DFT results

At the r²SCAN+rVV10 with HSE06 band edges level, Fm-3m NaCl(100) on P41212 SiO2(001) shows a barrier height for holes going from the film to the substrate of 1.58 eV and a barrier height for electrons going from the substrate to the film of 0.705 eV.
According to r²SCAN+rVV10 with HSE06 band edges, a film of orthorhombic perovskite NdGaO3(100) on orthorhombic GdAlO3(001) (remark: 4f levels left out) has a barrier height for holes going from the film to the substrate of -0.113 eV and a barrier height for electrons going from the substrate to the film of -1.27 eV.
At the r²SCAN+rVV10 with HSE06 band edges level, a film of tetragonal ZnF2(101) on rhombohedral MgB9N(0001) shows a barrier height for holes going from the film to the substrate of -3.98 eV and a barrier height for electrons going from the substrate to the film of -0.176 eV.
According to r²SCAN+rVV10 with HSE06 band edges, a film of TiO2(100) (P42/mnm) on cubic HfO2(110), coincidence cell 3 has a barrier height for holes going from the film to the substrate of 0.229 eV and a barrier height for electrons going from the substrate to the film of -1.83 eV.